Simulation summary

Cu$_{9}$ScCa$_{2}$(100) surface (space group C2/m), 4.1-Å-thick slab by vdW-DF2 => WF 3.65 eV
Tl2HSBr, (100) film, about 12 Å thick (on the ordered crystal's own axes) by DFT-r2SCAN => electron affinity (EA) 2.77 eV